First-principles data

1. Sr2CAs2ClBr (Cm), -0.5% strain applied along the [010] axis: DFT (PBEsol) lowest optical phonon frequency at Γ (imaginary shown as negative) 33.17 cm^-1
2. MnPdLaGe2 (I-4m2), +2% (110) biaxial strain: GAM V/N 21 Å3/atom